Task: estimate the PET-OMat-S+D3(BJ) (machine-learned potential) result for SrCa2O3 (P-3m1).
Answer: bulk modulus B 102 GPa

Q: What does PBEsol give for K2SCl6 (Fm-3m)?
A: The bulk modulus B is 16 GPa.